[r2SCAN molecular dynamics] amorphous Si3N4 bearing fluorine and NH in a rearranged geometry, one impact of a neutral 15 eV Ar atom, incidence angle 0° from the normal, aiming point displaced 0.1 Å from the centre of the widest gap between the outermost atoms, closest approach of the incident line 0.24 Å to H 1.7 Å down and 0.37 Å to N 2.5 Å down from the top, substrate temperature 0 K (remark: not checked against measurements; one trajectory, not a mean; a learned potential made the glass): number of ruptured substrate bonds in the final configuration = 0.00
[r2SCAN molecular dynamics] clean (110) surface of tungsten, one impact of a neutral 50 eV Ar atom, incident axis tilted 75° from the surface normal, two top-layer W atoms 1.83 and 1.43 Å off axis, slab T = 0 K (remark: not checked against measurements; one trajectory, not a mean): number of ruptured substrate bonds in the final configuration = 0.00
[r2SCAN molecular dynamics] hydroxylated m-HfO2(-111) (2.3 terminal + 2.3 bridging OH nm⁻²), one impact of a neutral 25 eV Ar atom, incident along the surface normal, on a trajectory passing 0.89 Å from the O atom 1.8 Å below the top and 1.97 Å from the O atom 1.3 Å below the top, substrate at 0 K (remark: not checked against measurements; one trajectory, not a mean): number of the slab's bonds left broken between the atoms that remain, after relaxing = 0.00, number of bonds formed in the slab between the remaining atoms after relaxation = 1
[r2SCAN molecular dynamics] WSe2 in the monolayer limit, one impact of a neutral 25 eV Ar atom, incident along the normal, aimed at a point 0.1 Å from the highest W atom, on a line that passes 1.84 Å from Se at the top and 1.87 Å from Se at the top, slab at 0 K (remark: not checked against measurements; one trajectory, not a mean): number of ruptured substrate bonds in the final configuration = 0.00